DFT results

At the r2SCAN+rVV10 level, the reaction BH3(g) + H* → BH2* + H2(g) (exchange with a surface group; the two bonds swap partners) at a surface Si atom at a step's edge on H-covered Si(001)-2×1 with unrebonded SB steps (4.73 nm² cell) shows a B-Si internuclear distance across the new bond in the optimized product structure of 1.94 Å.